Simulation summary

Compound & Symmetry & Case & Functional & Tensile surface stress τ averaged over in-plane directions [N/m] \\
\hline
W3Mo & Immm & (011) surface, ending in half a plane of Mo over W & r²SCAN & 3.9 \\